Q: What does PET-OMat-S (machine-learned potential) give for Ta₅Co (space group P2/m, No. 10)?
A: The highest Gamma-point phonon wavenumber of the calculated cell is 183.4 cm-1.

Task: estimate the PET-OMAD-S (machine-learned potential) result for Hg2ZnSeTe2 (space group Imm2) (-1.2% uniaxial strain along [100]) (remark: without LO-TO splitting).
Answer: highest phonon wavenumber at q = 0 (without LO–TO splitting) 182 cm-1

Q: What does HSE06+D3(BJ) give for aluminium monotelluride (space group R3̄m, No. 166) ((0001) biaxial strain, ε = -1.5%)?
A: The calculated energy gap is 1.62 eV.

Q: What does DFT (PBEsol) give for digallium trisulfide (space group R3̄c, No. 167)?
A: The calculated smallest valence-to-conduction band gap at the same k-point is 0.776 eV.
When Ga2S3 (Cc) is measured, the band gap is 2.8 eV.

Q: What does DFT (r2SCAN) give for LaFeNiSi₂ (space group I4̄m2, No. 119)?
A: The V/N is 16.2 Å³/atom.

Task: estimate the DD-RSH-CAM result for YHf₂TaO₈ (space group I4̄m2, No. 119).
Answer: calculated energy gap 5.85 eV

Q: What does DFT (PBEsol) give for Sc2GaN3 (space group C2/m) (on the lattice of Sc2InN3)?
A: The calculated smallest valence-to-conduction band gap at the same k-point is 1.081 eV.

Q: What does DFT (r2SCAN) give for lithium silicofluoride (space group P3̄1m, No. 162) (lattice parameters set to Li₂TiF₆ values) (remark: doubtful: two programs disagree under PBEsol)?
A: The lowest zone-centre optic mode frequency (negative when imaginary) is -76.68 cm-1.

Task: estimate the SCAN result for Al4PAs2Sb (space group P-42m) (remark: doubtful: it includes the strain energy of another functional's geometry).
Answer: ΔEf -0.51 eV atom⁻¹

Task: estimate the DFT (r2SCAN) result for TaZrB₄ (space group P6/mmm, No. 191).
Answer: V/N 9.7 Å³/atom

Task: estimate the DFT (PBEsol) result for SrPtP (space group P-6m2).
Answer: resistivity–mean free path product in the basal plane 10.76 10⁻¹⁶ Ω m² and ρ × λ parallel to the c axis 70.76 10⁻¹⁶ Ω m²

Task: estimate the DFT (LDA) result for Zr₄CdAg (space group P4/mmm, No. 123).
Answer: average DOS within approximately ±0.2 eV of the Fermi level 0.970 states/eV per atom